amorphous ternary oxide containing indium and gallium in a mole ratio of 1 to 2, O atom (bonded to 1 In and 2 Ga at 1.87 to 2.11 Å), defect-free, melt-quenched sample 3 by LAK on r²SCAN geometries (remark: such values missed their lab check; a learned potential made the glass) → quadrupole coupling C_Q of ¹⁷O 5.72 MHz